DFT results

Formula  Space group  Theory  Result  lab value
Li2SO4 (dilithium sulfate)  #121  r2SCANh  theoretical least direct gap 8.53 eV; density 2.49 g/cm³; energy above competing phases 88 meV/atom  Li2SO4 (P21/c): density = 2.22 g/cm³ (given as specific gravity)
Li3SCl  #160  r2SCAN  volume 17.5 Å³ per atom  -